{"formula": "paraelectric lithium niobate", "xc": "MACE-MPA-0 (machine-learned potential)", "energy relative to the C2/m structure [meV/atom]": -12.46}